DFT results

r²SCAN+rVV10 predicts that a free-standing (001) film of 8 cation layers cut from tetragonal (P42/nmc) Hf0.5Zr0.5O2 (indexed on a 3.6 × 3.6 × 5.2 Å cell, Hf and Zr in alternate planes, bare) (remark: not checked against measurements) has a ⟨q_Bader⟩ of cations in cation layer 1 (surface layer = 1, average of both faces) of 2.60 e, a ⟨q_Bader⟩ of cations in cation layer 2 (surface layer = 1, average of both faces) of 2.66 e, a ⟨q_Bader⟩ of cations in cation layer 3 (surface layer = 1, average of both faces) of 2.67 e and a ⟨q_Bader⟩ of cations in cation layer 4 (surface layer = 1, average of both faces) of 2.67 e.
r²SCAN+rVV10 predicts that a free-standing (111) film of 5 cation layers cut from monoclinic (P21/c) ZrO2 (with 3 H2O taken up on each face per 49 Å² cell) (remark: not checked against measurements) has a ⟨q_Bader⟩ of cations in cation layer 1 (surface layer = 1, average of both faces) of 2.68 e, a ⟨q_Bader⟩ of cations in cation layer 2 (surface layer = 1, average of both faces) of 2.67 e and a ⟨q_Bader⟩ of cations in cation layer 3 (surface layer = 1, average of both faces) of 2.67 e.
r²SCAN+rVV10 gives a free-standing (110) film of 3 cation layers cut from cubic (Fm-3m) HfO2 (bare, held to its symmetry) (remark: not checked against measurements; keeps its phase only while its symmetry is held) a ⟨q_Bader⟩ of cations in cation layer 1 (surface layer = 1, average of both faces) of 2.62 e and a ⟨q_Bader⟩ of cations in cation layer 2 (surface layer = 1, average of both faces) of 2.69 e.